ErYO2Te (P21/m, no. 11) by DFT-r2SCAN (remark: 4f levels left out) => formation energy relative to the convex hull 0.0 meV/atom, ρ_calc 6.91 g/cm^3, formation energy per atom including spin-orbit coupling -3.284 eV per atom
CoAu5Zn6 (C2/m, no. 12) by DFT-r2SCAN => g(E_F) 0.21 per eV per atom
Hf4AlSi4 (C2/m, no. 12) by DFT-r2SCAN => g(E_F) 0.40 per eV per atom
Sr6BiSb2P (P21/c, no. 14), 121Sb Mössbauer spectrum by r²SCAN+rVV10 => chemical isomer shift of antimony with respect to InSb 1.09 mm/s, quadrupolar coupling constant at the Sb nucleus 2.62 mm/s, electric field gradient V_zz at Sb -5.98 ×10²¹ V/m², electric field gradient asymmetry η at the antimony nucleus 0.59
PtVO4 (I41md, no. 109) by DFT-r2SCAN => bulk modulus B 262 GPa
LiLaSiO4 (P21/c, no. 14) by DFT-r2SCAN => V/N 13.4 Å3/atom
CrCoIr2 (Pmm2, no. 25) by DFT-r2SCAN => reflectivity at 450 nm 64 %, reflectivity at 550 nm 65 %, reflectivity at 633 nm 67 %, reflectivity at 650 nm 67 %
ScIr2Si2 (P4/nmm, no. 129) by DFT-r2SCAN => average interband ε₂ between 800 and 2500 nm 34
LaPdPtSi2 (P4/nmm, no. 129) by DFT-r2SCAN => mean atoms-in-molecules (AIM) basin volume for La 20.3 Å³, mean atoms-in-molecules (AIM) basin volume for Pd 19.6 Å³, mean atoms-in-molecules (AIM) basin volume for Pt 24.3 Å³, mean atoms-in-molecules (AIM) basin volume for Si 13.7 Å³
C6H12N2O8S3Zn (P21) by r²SCAN+rVV10 => distance between the nearest hydrogen and oxygen atoms 0.97 angstrom, distance between the nearest hydrogen and carbon atoms 1.09 angstrom, distance between the nearest carbon and oxygen atoms 1.24 angstrom, distance between the nearest nitrogen and carbon atoms 1.31 angstrom, distance between the nearest carbon and sulfur atoms 1.73 angstrom, distance between the nearest zinc and oxygen atoms 2.02 angstrom
Na2PbUO6 (R3, no. 146) by r²SCAN shifted to the HSE06 gap => long-wavelength refractive index 2.14, optical dielectric constant 4.59, RI at 589 nm 2.25, zero-frequency electronic birefringence Δn(0) 0.008, Δn at 589 nm 0.011, Abbe number 14
K2CrS3 (C2/c, no. 15) by r²SCAN+rVV10 => effective valence band density of states (300 K) 4.3e+20 cm^-3, splitting between the top valence band and the next same-spin band 0.10 eV, energy spacing ΔE between the α- and β-spin valence-band tops 0.32 eV